First-principles data

## Ir(001) on BaO-ended BaZrO3(001) (cubic perovskite structure)
r2SCAN+rVV10 results
remark: this method failed a lab check: a work of adhesion's change between two substrates
ideal work of separation (W_sep): 1.31 J/m^2
work of adhesion (limited to the metal's work of cohesion): 1.31 J/m^2
wetting angle: 129 degrees

## titanium aluminide (101) in contact with polar orthorhombic hafnia-structured hafnium oxide (210)
r2SCAN+rVV10 results
remark: this method failed a lab check: a work of adhesion's change between two substrates
ideal work of separation (W_sep): 1.96 J/m^2
work of adhesion (limited to the metal's work of cohesion): 1.96 J/m^2
wetting angle: 92.4 degrees

## hafnium oxide (011) [Pbca] with a monoclinic HZO (10-2) [ferroelectric hafnia (210)] overlayer, lattice match 3
r2SCAN+rVV10 results
separation work: 3.69 J/m^2
shortest interfacial contact distance: 2.07 angstrom
interface dipole (ID): 0.00638 eV

## P4mm BaTiO3(100) on Pm-3m BaSnO3(110), fit 3
r2SCAN+rVV10 results
separation work: 1.35 J/m^2
shortest interfacial contact distance: 1.94 angstrom
interface dipole (ID): 0.342 eV

## hexagonal Ru2B3 (10-12) with a tetragonal titanium aluminide (110) overlayer
r2SCAN+rVV10 results
separation work: 4.28 J/m^2
shortest interfacial contact distance: 2.08 angstrom
interfacial contact potential: -0.904 eV

## monoclinic titanium monoxide (20-1) with a fcc silver (100) overlayer
r2SCAN+rVV10 results
separation work: 1.93 J/m^2
shortest interfacial contact distance: 2.49 angstrom
interfacial contact potential: 1.49 eV

## Fm-3m BaO(100) on Cmce BaSiN2(010)
r2SCAN+rVV10 results
separation work: 0.611 J/m^2
shortest interfacial contact distance: 2.72 angstrom
interface dipole (ID): 0.567 eV

## P63/mmc Tb(0001) on P63mc AlN(0001)A
r2SCAN+rVV10 results
remark: this method failed a lab check: work of separation
separation work: 3.42 J/m^2